DFT results

crystal, symmetry, system, method, calculated minimum direct band gap [eV], experiment
indium gallium phosphide (InGaP2), No. 65, at 3 GPa, PBEsol+D3, 1.033, "Ga0.5In0.5P (alloy, F-43m) at ambient pressure: band gap 1.98 eV"
Lu2O3, Pnma, -, TASK, 4.229, "Lu2O3 (cubic, Ia-3): band gap 5.8 eV"